Calculated properties

We ran binary-encounter-Bethe (BEB) theory on G0W0 levels//ωB97X-D3(BJ) on gaseous POCl2 (name: dichlorooxophosphorus) (remark: this method missed its lab check) and found that its maximum total ionisation cross section by electron impact is 10.8 Å². We ran transition-state theory on r2SCAN+rVV10 on the etch step (*N)2SiF2 + HCl(g) → (*N)SiClF2 + *NH (HCl breaking the Si-N back bond; once the site has reacted with 1 HF) on NH2/NH-terminated β-Si3N4(10-10) (4.5 NH2/nm², 4.5 NH/nm²) (1.32 nm² supercell) (remark: this method missed its lab check on barriers; a higher saddle may lie on the way; the saddle covers only a later part of the step) and found that its decadic logarithm of the barrier-crossing frequency per vacant site in s⁻¹ from the gas at 1 Torr and 600 °C is -5.1. When one In adatom on H/Ge(100)-(2×1) with H–Ge–Ge–H dimers is calculated with DFT (PBEsol) (remark: the same calculation in r2SCAN+rVV10 missed its lab check on barriers), the adatom migration barrier for hopping in the most favorable direction is 0.154 eV and the hopping diffusion barrier along the second easiest direction is 0.411 eV. We ran HSE06 hybrid DFT on Zn in an interstitial position in β-gallium oxide (C2/m) (q = +2) and found that its d(Zn–O) to the closest O atom is 1.84 Å, its radial force constant of the shortest Zn–O pair is 14.7 eV/Å², its distance from Zn to each of its 2nd to 3rd closest O neighbors is 1.92 Å, its radial force constant kr between Zn and each of the 2nd to 3rd closest neighbouring O atoms is 8.8 eV/Å², its d(Zn–O) for the 4th nearest O atom is 2.23 Å and its bond-stretching force constant k between Zn and its 4th closest O atom is 0.7 eV/Å². We ran r2SCAN-D4//ωB97X-D3(BJ) on the reactant complex of the gas-phase ligand exchange MgCp2 + AlCl3 → MgCpCl + AlCpCl2 (2S+1 = 1) (remark: not checked against measurements) and found that its ΔH(298 K) relative to separated reactants is -82.6 kJ/mol. We ran r2SCAN meta-GGA on an O atom (bonded to 3 In and 1 Ga; to 2 In and 2 Ga without the defect; 3.52 Å from the defect) at an O vacancy (charge +2; the missing O was bonded to 2 In and 2 Ga; nearest metals Ga at 2.3 Å, In at 2.3 Å, Ga at 2.4 Å, In at 2.6 Å and Ga at 3.4 Å) in amorphous In-Ga mixed oxide with a molar In-to-Ga ratio of 3:1 (remark: not checked against measurements; a learned potential made the glass; includes a lasting rearrangement of the glass; without the cell's charged background, about 0.2 eV higher per unit of positive charge; with the core hole its sign may differ) and found that its initial-state O 1s core-level binding energy shift relative to the O average in the defect-free film is 0.24 eV and its initial-state ΔBE(O 1s) vs. the same atom without the defect is -0.01 eV. We ran HSE06 + transition-state theory with a kT/h prefactor on V_O near the SiO2/GaN interface on the polar faces of GaN (1.2 Å into the amorphous SiO2 from interface 1, the Ga face, (0001), of GaN against SiO2, total charge +2, reaction: H in the O vacancy + H on a nearby anion → the vacancy + H2) (remark: one path at one site in one model; not checked against measurements) and found that its log10 of the forward rate constant (s⁻¹) from the ZPE-corrected barrier at 125 °C is 6.2, its log10 of the forward rate constant (s⁻¹) from the ZPE-corrected barrier at 400 °C is 9.1, its log10 of the reverse-reaction rate per second with zero-point vibrational energy correction, 125 °C is 3.1 and its log10 of the reverse-reaction rate per second with zero-point vibrational energy correction, 400 °C is 7.3. When the F PKA in aluminum fluoride (AlF3) (α-AlF3 structure, struck atom bonded to 2 Al, 176-atom cell, T = 0 K, recoil about 3° off [-1010] and 78° off the nearest bond vector, passing 0.2 Å from the F atom 3.4 Å ahead, one 20.6 eV recoil run) is calculated with HSE06 on r2SCAN geometries (remark: not checked against measurements), the excess energy of the relaxed damaged cell over the undamaged cell is 5.51 eV.